Calculated properties

Formula & Space group & Case & Functional & Remark & Calculated bandgap [eV] \\
\hline
(10-10) trigonal Ti3IrCo2 surface & P-3m1, No. 164 & t_film = 7.3 Å & r²SCAN & doubtful & 0.00 \\
(110) tetragonal Hf5Mn4Ru surface & P4/mmm, No. 123 & t_film = 6.7 Å & PBEsol & - & 0.00 \\